- Ni3Co3P2As4 [Cm, No. 8], biaxially strained by -0.8% in the (010) plane: DFT-PBEsol theoretical electronic band gap 0.00 eV
- AuK2SbCl6 [Fm-3m, No. 225]: DFT (r2SCAN) volume per atom 29.6 Å³ per atom